DFT-r2SCAN predicts that the B interstitial (B_i) in trinickel aluminide (Pm-3m) (lowest-energy site, B coordinated by 6 Ni) (remark: run without spin, though r2SCAN would give the crystal moments) has a closest B-Ni contact of 1.88 Å and a shortest distance from B to any Ni site of the undistorted host lattice of 1.76 Å.